Simulation summary

| formula | symmetry | case | method | remark | result |
|---|---|---|---|---|---|
| TaNbRu6 | P4/mmm | -1.5% uniaxial strain along [100] | DFT (PBEsol) | - | density of states within about 0.2 eV of the Fermi level 1.136 states/eV per atom; uniaxial stress, positive in tension -3.357 GPa |
| trigonal SnTiS | #156 | - | WC | - | density of states within about 0.2 eV of the Fermi level 0.557 states/eV per atom; mean Fermi velocity 3.936 10⁵ m/s |
| WC-type niobium nitride | #187 | under biaxial strain of -2.4% in the (10$\bar{1}$0) plane | DFT (PBE) | - | density of states within about 0.2 eV of the Fermi level 0.124 states/eV per atom |
| trigonal Cu$_{2}$PtMn$_{3}$Sb$_{3}$ | #156 | - | DFT (LDA) | - | density of states within about 0.2 eV of the Fermi level 0.427 states/eV per atom; spin polarisation near the Fermi level -17.82 %; largest spin moment on one atom 4.079 μB |
| TiNbCSi | R3m | - | LAK | - | density of states within about 0.2 eV of the Fermi level 0.573 states/eV per atom; mean Fermi velocity 4.272 10⁵ m/s |
| monoclinic FeMoPBi | #6 | - | vdW-DF-C09 | - | density of states within about 0.2 eV of the Fermi level 0.888 states/eV per atom; spin polarisation near the Fermi level -8.46 %; largest spin moment on one atom 1.060 μB |
| rhombohedral GaInAs$_{2}$ | #166 | under biaxial strain of +1.6% in the (0001) plane | PBE+D4 | - | density of states within about 0.2 eV of the Fermi level 0.528 states/eV per atom; mean Fermi velocity 7.942 10⁵ m/s; energy relative to the unstrained cell 2.273 meV/atom; mean in-plane stress, positive in tension 1.260 GPa |
| orthorhombic SnVO$_{4}$ | #65 | - | DFT (PBEsol) | - | density of states within about 0.2 eV of the Fermi level 0.315 states/eV per atom; spin polarisation near the Fermi level 99.99 %; largest spin moment on one atom 1.000 μB |
| monoclinic Sn$_{4}$Ni$_{3}$ | #12 | at a pressure of 6 GPa | DFT (PBE) | - | density of states within about 0.2 eV of the Fermi level 0.401 states/eV per atom |
| AgCuAu2Sn2 | Immm | - | PBE+D3(BJ) | - | density of states within about 0.2 eV of the Fermi level 0.336 states/eV per atom |
| monoclinic PtZrSe$_{4}$ | #10 | at a pressure of 1.5 GPa | rev-vdW-DF2 | - | density of states within about 0.2 eV of the Fermi level 0.120 states/eV per atom |
| cubic Laves phase Mn$_{2}$Zr | - | - | DFT (PBE) | - | density of states within about 0.2 eV of the Fermi level 1.080 states/eV per atom; spin polarisation near the Fermi level 41.88 %; largest spin moment on one atom 0.924 μB |
| tetragonal Pd$_{3}$Pt$_{3}$Fe$_{2}$ | #99 | under biaxial strain of -0.75% in the (001) plane | DFT (PBE) | - | density of states within about 0.2 eV of the Fermi level 1.027 states/eV per atom; spin polarisation near the Fermi level -40.34 %; largest spin moment on one atom 3.272 μB; energy relative to the unstrained cell 1.289 meV/atom; mean in-plane stress, positive in tension -1.804 GPa |
| trigonal EuMg2Sb2 | P-3m1 | at 6 GPa | DFT (PBE) | doubtful | density of states within about 0.2 eV of the Fermi level 0.369 states/eV per atom; spin polarisation near the Fermi level 89.04 % |
| hexagonal ReSSe | #186 | at a pressure of 1 GPa | DFT (LDA) | - | density of states within about 0.2 eV of the Fermi level 0.733 states/eV per atom |
| monoclinic Ni$_{2}$Pt$_{2}$SiGe$_{3}$ | #6 | uniaxially strained by +3.6% along [010], zero transverse strain | DFT (PBEsol) | - | density of states within about 0.2 eV of the Fermi level 0.342 states/eV per atom; energy relative to the unstrained cell 12.26 meV/atom; uniaxial stress, positive in tension 7.044 GPa |
| tetragonal WVO$_{5}$ | #107 | - | LAK | - | density of states within about 0.2 eV of the Fermi level 0.321 states/eV per atom |
| CaF2-type cobalt disilicide | - | - | optB88-vdW | - | density of states within about 0.2 eV of the Fermi level 0.353 states/eV per atom; mean Fermi velocity 7.372 10⁵ m/s |
| cubic Ni$_{2}$Fe | #227 | - | AM05 | - | density of states within about 0.2 eV of the Fermi level 1.250 states/eV per atom; spin polarisation near the Fermi level -67.43 %; largest spin moment on one atom 2.829 μB; energy relative to the Cmmm structure 189.7 meV/atom |
| NbTi3C4 | R-3m | - | DFT (r2SCAN) | - | density of states within about 0.2 eV of the Fermi level 0.227 states/eV per atom |
| tetragonal CdHg$_{2}$ | #139 | - | rev-vdW-DF2 | - | density of states within about 0.2 eV of the Fermi level 0.316 states/eV per atom; mean Fermi velocity 11.24 10⁵ m/s |
| CoCu | R-3m | - | WC | - | density of states within about 0.2 eV of the Fermi level 0.963 states/eV per atom; mean Fermi velocity 3.491 10⁵ m/s; spin polarisation near the Fermi level -64.73 %; shear modulus (Hill average) 81.93 GPa; Young's modulus (Hill average) 216.7 GPa; largest spin moment on one atom 1.589 μB |
| MnNi6Al | P4/mmm | - | DFT (PBE) | - | density of states within about 0.2 eV of the Fermi level 0.887 states/eV per atom; spin polarisation near the Fermi level -24.52 %; largest spin moment on one atom 3.201 μB |
| Co2Ni2GeSi3 | Pm | -1% biaxial strain in the (001) plane | DFT (PBE) | - | density of states within about 0.2 eV of the Fermi level 0.379 states/eV per atom; energy relative to the unstrained cell 2.450 meV/atom; mean in-plane stress, positive in tension -3.056 GPa |